DFT results

compound	symmetry	functional	remark	energy of mixing from Ag2PbO2 and Ag2SrO2 in the C2/c structure [meV/atom]
monoclinic PbSrAg$_4$O$_4$	C2, #5	r2SCAN meta-GGA	doubtful: the cell and its end members may not have kept one structure	4.288